Calculated properties

formula & symmetry & system & functional & result \\
\hline
FeWO4Cl & Pmmn & spins up-down-up-down & rev-vdW-DF2 & average distance from each atom to its closest neighbor 1.877 Å \\
C28H10F8Te4 & P21/c, no. 14 & - & rVV10 & arithmetic mean of the Voigt and Reuss shear moduli 4.21 GPa; E_Hill 11.62 GPa; ν (Hill average) 0.378 \\
Cu3HgZn & C2/c, no. 15 & - & GGA-PBEsol & mean atomic volume 14 A^3/atom \\
Hf5Fe4Al & P4/mmm & - & MACE-MPA-0 (machine-learned potential) & bulk modulus 131 GPa \\